{"compound": "Sc3InSe6", "space_group": "C2/c", "method": "r2SCAN+rVV10", "volume [Å^3/atom]": 24.2}
{"compound": "InMo3N5", "space_group": "P3m1", "method": "r2SCAN", "volume [Å^3/atom]": 11.0}
{"compound": "Y5C3P", "space_group": "Cmcm", "method": "r2SCAN", "volume [Å^3/atom]": 19.2}
{"compound": "YV6W", "space_group": "P4/nmm", "method": "r2SCAN", "volume [Å^3/atom]": 16.3}